[rev-vdW-DF2] solid Hf(C9H18NO)3(NMe2) (C9H18NO has SMILES CC(C)(C)N=C([O-])C(C)(C)C), hypothetical P21/c molecular crystal with the packing of its Zr counterpart, primitive cell with Z = 4, disorder represented by an ordered model: average Hf–O bond length = 2.084 Å, average Hf–N bond length = 2.220 Å, closest approach of hydrogen atoms in different molecules = 2.18 Å, shortest non-bonded C...H distance between molecules = 2.81 Å, closest approach of carbon atoms in different molecules = 3.54 Å
[rev-vdW-DF2] solid Hf(C11H19O4)2(OtBu)2 (C11H19O4 has SMILES CC(C)(C)OC(=O)C=C([O-])OC(C)(C)C), hypothetical P-1 molecular crystal with the packing of its Zr counterpart, primitive cell with Z = 4, disorder represented by an ordered model: average Hf–O bond length = 2.076 Å, shortest non-bonded C...H distance between molecules = 2.70 Å, closest approach of hydrogen atoms in different molecules = 2.16 Å, shortest non-bonded O...H distance between molecules = 2.46 Å